Compound, Space group, Theory, Result
Li2Mn2(PO4)3, P-1, r2SCAN+U, shear modulus 48 GPa; Young's modulus 122 GPa
BiSc3S6, Pnma, r2SCAN+rVV10, hole self-trapping energy 0.12 eV; depth of the self-trapped hole's level 0.55 eV
hexagonal Pa2AuAl3, "P6_3/mmc, hexagonal", DFT-r2SCAN, volume 19.4 Å³ per atom
(102) tetragonal ZrCuSiAs surface, "P4/nmm, tetragonal", RPBE, adsorption energy of H by RPBE -0.57 eV; adsorption energy of CH3 by RPBE 0.30 eV; adsorption energy of H less that of CH3 by RPBE -0.87 eV